First-principles data

According to rev-vdW-DF2, the band of the O-H stretch of weakly hydrogen-bonded OH bonded to Si (the highest in wavenumber of 3 such; one mode per cell) at the reacting site after the step O-H* + HfI4 → O-HfI3* + HI on (101)-oriented alpha-cristobalite SiO2 with 4.9 Q3 Si-OH surface sites per nm² (slab model with a cell area of 1.6 nm²) (remark: not checked against measurements; the product may have lower forms) has an out-of-plane IR intensity per cell of 1.9 km/mol.
According to PBEsol, the band of the C-H stretch of CH bonded to two C and three Mo (the lower in wavenumber of 2 such; one mode per cell) at the reacting site after the step Pt(MeCp)Me3 → Pt(MeCp)Me2* + Me* on Mo(110) (clean) (slab model with a cell area of 1.1 nm²) (remark: not checked against measurements; other bonds also changed, which the equation doesn't show; the product may have lower forms) has an out-of-plane IR intensity per cell of 0.0 km/mol.
According to rev-vdW-DF2, the band of the scissor of NH2 bonded to Si (the higher in wavenumber of 2 such; one mode per cell) at the reacting site before the step N-HfCl(NH2)2* + NH3 → N-Hf(NH2)3* + HCl (earlier: HfCl4 binds at N-H and loses Cl as HCl, then NH3 replaces the grafted group's Cl with NH2, releasing HCl (twice)) on β-Si3N4(0001) with surface densities of 6.0 nm⁻² for NH2 and 6.0 nm⁻² for NH (slab model with a cell area of 1.5 nm²) (remark: not checked against measurements) has an out-of-plane IR intensity per cell of 20 km/mol.
At the rev-vdW-DF2 level, the band of the Ge-H stretch of GeH bonded to Ge and two Si (one mode per cell) at the reacting site after the step SiH3CH3(g) → SiH2CH3* + H* (at two bonded surface atoms (bare Ge and bare Ge)) on otherwise hydrogen-terminated Si(110) surface (slab model with a cell area of 1.3 nm²) (remark: not checked against measurements; the product may have lower forms) shows an out-of-plane IR intensity per cell of 13 km/mol.
At the PBEsol level, the band of the Si-H stretch of SiH2 bonded to N and O (the lower in wavenumber of 2 such; one mode per cell) at the reacting site before the step O-SiH2(NEt2)* + H2O → O-SiH2(OH)* + HNEt2 (earlier: SiH2(NEt2)2 binds at O-H and loses NEt2 as HNEt2) on amorphous InGaZnO4 with 6.9 OH/nm² (slab model with a cell area of 1.2 nm²) (remark: not checked against measurements; one small patch, and a learned potential made the glass) shows an out-of-plane IR intensity per cell of 39 km/mol.
At the PBEsol level, the band of the symmetric C-H stretch of CH3 bonded to N (the lower in wavenumber of 2 such; 2 modes per cell) at the reacting site after the step SiMe2(NMe2)2 → SiMe2(NMe2)* + NMe2* on HfO2(-111) (monoclinic, clean surface) (slab model with a cell area of 1.3 nm²) (remark: not checked against measurements; the product may have lower forms) shows an out-of-plane IR intensity per cell of 53 km/mol.
At the rev-vdW-DF2 level, the band of the C-H stretch of CH3 bonded to C (the lower in wavenumber of 2 such; one mode per cell) at the reacting site after the step AlMe2(OiPr) → AlMe(OiPr)* + Me* on bare Ru(0001) (1.0 nm² cell) (remark: not checked against measurements; the product may have lower forms) shows an out-of-plane IR intensity per cell of 14 km/mol.
According to PBEsol, the band of the C-C stretch of CH3 bonded to C (one mode per cell) at the reacting site after the step O-SiMe3* + ZnEt2 → O-ZnEt* + SiMe3Et (earlier: SiMe3(NMe2) binds at O-H and loses NMe2 as HNMe2) on hydroxylated α-Al2O3(0001) surface with 15.3 bridging OH groups per nm² (slab model with a cell area of 1.4 nm²) (remark: not checked against measurements; another conformer than in r2SCAN+rVV10; the product may have lower forms) has an out-of-plane IR intensity per cell of 0.4 km/mol.